DFT results

crystal  system  method  remark  E_ads of the molecule (negative = bound) [eV]
non-crystalline Si3N4 with 4.3 surface NH2 and 4.3 surface NH per square nanometer  tricarbonyl(1,3-cyclohexadiene)ruthenium adsorbed on a full inhibitor layer of acetylacetone (enol) (bound by Hacac + NH2* → C5H7O2* + NH3; 3.4 per nm²), surface cell area 1.16 nm²  optB88-vdW//r2SCAN+rVV10  not checked against measurements; one patch of a glass that a learned potential made; the slab has a lower form  -0.79
bare ruthenium(0001)  pentakis(dimethylamido)tantalum adsorbed on a full inhibitor layer of bis(dimethylamino)dimethylsilane (bound by SiMe2(NMe2)2 → SiC6H17N2* + ½ H2; 1.9 per nm²), surface cell area 1.57 nm²  r2SCAN+rVV10  not checked against measurements  -0.73